DFT-r2SCAN gives CsNa₄Cl₅ (Immm, #71) a lowest optical phonon frequency at Γ (imaginary shown as negative) of -60.73 1/cm, a mean electronic dielectric constant ε∞ of 2.398 and a mean long-wavelength refractive index of 1.548.